Computed values

[HSE06 ΔSCF] amorphous HfO2 on amorphous SiO2, Hf atom (bonded to 1 H at 1.83 Å and 6 O at 2.05 to 2.38 Å; bonded to the added H; 0.1 Å into the amorphous SiO2 from the interface) at interstitial H (charge -1; 1.8 Å into the amorphous SiO2 from the interface) in a stack (remark: atoms' shifts narrowly missed their lab check; one small model of the interface; the frozen core made Hf's shifts 21% too large in test molecules): defect-induced shift in the Hf 4f binding energy of the same atom = -0.96 eV
[r2SCAN ΔSCF] monoclinic HfO2 (P21/c), La on Hf's site next to interstitial Cu, charge +2, atom: Hf with 7 O at 2.04 to 2.21 Å and 1 Cu at 2.58 Å, 2.6 Å from the defect (remark: such values missed their lab check, which had only other elements; the frozen core may make Hf's shifts 10 to 20% too large): ΔE_B(Hf 4f) relative to the perfect crystal = 0.47 eV, initial-state term of ΔE_B(Hf 4f) (defective minus perfect crystal) = 0.52 eV, final-state contribution to the Hf 4f core-level shift relative to the perfect crystal = -0.05 eV